DFT results

Fe2Sb3 [R-3c, rhombohedral]
functional: GGA-PBEsol
B_0: 118 GPa

Na2ZnSiSe4 [I-42m, tetragonal], on the lattice of Na2CdSiSe4
functional: r²SCAN
photon energy at which the absorption coefficient reaches 10 μm⁻¹: 2.970 eV
optical reflectance for 589 nm light: 18.23 %
refractive index at a wavelength of 589 nm: 2.486
imaginary refractive index (589 nm): 0.092
refractive index at a wavelength of 193 nm: 2.199
imaginary refractive index (193 nm): 1.284

Hf3NbO8 [Cmmm, orthorhombic]
functional: GGA-PBEsol
volume per atom: 10.6 Å3/atom

Ca2Au4Zn3Ga [P-4m2]
functional: r²SCAN
volume per atom: 20.0 Å3/atom